Crystal  Space group  Theory  Remark  Energy relative to the composition-weighted average of NaInS₂ and AgInS₂ in their R3̄m forms [meV/atom]
NaAg₂In₃S₆  C2/m, no. 12  LDA  doubtful: it includes the strain energy of another functional's geometry  -0.109
Na₂AgIn₃S₆  C2/m, no. 12  LDA  doubtful: it includes the strain energy of another functional's geometry  -1.129